{"formula": "tetragonal Cu2CdO4", "sg": "I41/amd", "xc": "r²SCAN", "heat of formation [eV/atom]": -0.80}
{"formula": "CaY2Pd3", "sg": "P-1", "xc": "r²SCAN", "crystallographic density Dx [g/cm^3]": 6.36, "cohesive energy of the solid [eV/atom]": 4.56, "electronic DOS g(EF) [per eV per atom]": 0.451}
{"formula": "EuNiC2", "sg": "Amm2", "case": "(111) surface", "xc": "RPBE", "E_ads(N) from RPBE [eV]": -0.40}
{"formula": "KBi2Te4", "sg": "R-3m", "xc": "r²SCAN", "mean atomic volume [Å³/atom]": 36.3}
{"formula": "hexagonal Zr5CuSb3", "sg": "P63/mcm", "xc": "r²SCAN", "net magnetic moment μ [Bohr magnetons per atom]": 0.00}
{"formula": "cotunnite (PbCl2)", "sg": "Pnma", "xc": "HSE06", "theoretical direct band gap [eV]": 4.97, "experiment": "band gap = 4.86 eV (orthorhombic, 5 K, from n=1 and n=2 excitons, assumed hydrogenic, exciton series)"}
{"formula": "hexagonal RbNi4Sn5", "sg": "P-6m2", "xc": "PBE", "theoretical bandgap energy [eV]": 0.00}
{"formula": "InAs:Be (N_Be = 10^18.85 cm⁻³, T_growth = 900 °C, anion share = 0.5)", "xc": "VASP (PBEsol)", "log10 of the hole concentration in cm⁻³": 18.88, "compensating charge density (log10 of the value in cm⁻³)": 15.65, "solute supersaturation Δμ [eV]": -0.599}
{"formula": "cubic MgNi2Sb", "sg": "Fm-3m", "xc": "r2SCAN+rVV10", "crystallographic density Dx [g/cm^3]": 7.75, "energy relative to competing phases [meV atom⁻¹]": 116, "cohesive energy of the solid [eV/atom]": 3.82, "electronic DOS g(EF) [per eV per atom]": 0.38}
{"formula": "ThPd2", "sg": "I4/mmm", "case": "(001) surface, sites: 1", "xc": "RPA, on RPBE's structures", "hydrogen adsorption energy in the random phase approximation [eV]": -0.42, "adsorption energy of CO in the random phase approximation [eV]": -0.28, "ΔE_H* − ΔE_CO* at the RPA level [eV]": -0.13}
{"formula": "tetragonal LuTa7Rh2", "sg": "P4/mmm", "xc": "r²SCAN", "heat of formation [eV/atom]": -0.31}
{"formula": "OV⁰ in strained 3C-SiC with ε = (+0.5%, +0.5%, 0%)", "xc": "VASP (PBE, k-mesh)", "ZPL position [eV]": 1.026, "total Huang–Rhys factor S": 1.15, "radiative lifetime [ns]": 73.8}
{"formula": "tetragonal NbPtAu", "sg": "P4/nmm", "xc": "r²SCAN", "heat of formation [eV/atom]": -0.44}
{"formula": "ZnTe, doped with 10^16.5 cm⁻³ N, grown at 900 °C with anion share 0", "xc": "Our DFT code (r2SCAN)", "log10 of the hole concentration in cm⁻³": 17.47, "compensating charge density (log10 of the value in cm⁻³)": 12.82}
{"formula": "orthorhombic KOH", "sg": "Cmc21", "xc": "r2SCAN+rVV10", "theoretical bandgap energy [eV]": 4.61}
{"formula": "KSnCl3", "sg": "Pnma", "xc": "r2SCAN+rVV10", "crystallographic density Dx [g/cm^3]": 3.19, "energy relative to competing phases [meV atom⁻¹]": 2, "cohesive energy of the solid [eV/atom]": 3.33}
{"formula": "monoclinic WO3", "sg": "P21/c", "xc": "r²SCAN", "crystallographic density Dx [g/cm^3]": 7.25, "cohesive energy of the solid [eV/atom]": 6.44, "experiment": "WO3 (triclinic, P-1): density = 7.16 g/cm³, cohesive energy = 6.3084 eV per atom (0 K)"}
{"formula": "tetragonal ordered PbZr0.5Ti0.5O3", "sg": "I4mm", "xc": "HSE06", "theoretical bandgap energy [eV]": 3.44}
{"formula": "monoclinic CaSb2", "sg": "P21/m", "xc": "PBE", "heat of formation [eV/atom]": -0.62}
{"formula": "antiperovskite La3InO", "sg": "Pm-3m", "xc": "PBE", "mean atomic volume [Å³/atom]": 26.4}
{"formula": "monoclinic Ba2SiSe4", "sg": "P21/m", "xc": "HSE06", "theoretical direct band gap [eV]": 3.25}
{"formula": "Ba2MgC6O6N6", "sg": "R-3", "xc": "r²SCAN", "heat of formation [eV/atom]": -1.32}
{"formula": "PdP2O6", "sg": "Pmna", "xc": "HSE06", "theoretical bandgap energy [eV]": 3.99}
{"formula": "Cu: the Cu(111) surface with 1 Cl, 2 O and 1 H added, structure b113ee", "xc": "Our DFT code (PBEsol)", "E − E_start [eV]": -0.80}
{"formula": "chalcopyrite CdSiAs2", "sg": "I-42d", "xc": "HSE06+D3", "mean atomic volume [Å³/atom]": 23.0}
{"formula": "orthorhombic TbPdGa2", "sg": "Cmcm", "xc": "r²SCAN", "heat of formation [eV/atom]": -0.86}
{"formula": "orthorhombic CsCu5Se3", "sg": "Pmma", "xc": "PET-MAD corrected by r2SCAN, by classical dynamics", "remark": "an upper limit", "log σ_ion (or upper bound) for Cu in the ideal lattice from DFT-corrected MLIP MD at T = 600 K [S/cm]": -3.30}
{"formula": "h-ZrRuP", "xc": "r²SCAN", "crystallographic density Dx [g/cm^3]": 8.12, "energy relative to competing phases [meV atom⁻¹]": 17, "cohesive energy of the solid [eV/atom]": 6.33, "electronic DOS g(EF) [per eV per atom]": 0.76}
{"formula": "Cs10Cd2O7", "sg": "P-1", "xc": "r²SCAN", "heat of formation [eV/atom]": -1.18}
{"formula": "tetragonal LiTaN2", "sg": "I41/amd", "xc": "HSE06", "theoretical bandgap energy [eV]": 0.86}
{"formula": "orthorhombic AgHg", "sg": "Pmma", "xc": "r²SCAN", "mean atomic volume [Å³/atom]": 19.6}
{"formula": "(100) cubic Y4Sn3 surface", "sg": "I-43d", "case": "alternative termination", "xc": "r²SCAN", "γ_surf [J/m2]": 1.22}